CCr₂Ga MAX phase, uniaxial [1-100] strain of +3% | DFT-PBEsol | mean atomic volume: 11.0 Å^3/atom